{"formula": "MgO", "sg": "Fm-3m", "case": "Li on Mg's site next to N on O's site, charge -1, spin 1/2, about C4v symmetry, nucleus: Li with 5 O at 2.04 to 2.17 Å and 1 N at 2.23 Å, part of the defect, 2.23 Å from the atom with the most spin", "xc": "HSE06", "smallest-magnitude principal component of the ⁷Li HFC tensor [MHz]": 5.20, "intermediate-magnitude principal value of the ⁷Li hyperfine tensor [MHz]": 5.20, "largest-magnitude principal value of the ⁷Li hyperfine tensor [MHz]": 16.2}
{"formula": "hexagonal GaN", "case": "Cd at the Ga position paired with interstitial Li, charge +1, spin 1/2, about Cs symmetry, nucleus: Li with 3 N at 1.97 Å, 5 Ga at 2.34 to 2.41 Å and 1 Cd at 2.40 Å, part of the defect, 3.95 Å from the atom with the most spin", "xc": "HSE06", "smallest-magnitude principal component of the ⁷Li HFC tensor [MHz]": 0.28, "intermediate-magnitude principal value of the ⁷Li hyperfine tensor [MHz]": -0.32, "largest-magnitude principal value of the ⁷Li hyperfine tensor [MHz]": -0.74}
{"formula": "wurtzite ZnO", "sg": "P63mc", "case": "Li on Zn's site next to a vacancy of O, charge 0, spin 1/2, about Cs symmetry, nucleus: Li with 3 O at 1.88 Å, part of the defect, 3.56 Å from the atom with the most spin", "xc": "HSE06", "remark": "this charge is never the stable one", "smallest-magnitude principal component of the ⁷Li HFC tensor [MHz]": 0.75, "intermediate-magnitude principal value of the ⁷Li hyperfine tensor [MHz]": 0.76, "largest-magnitude principal value of the ⁷Li hyperfine tensor [MHz]": 3.78}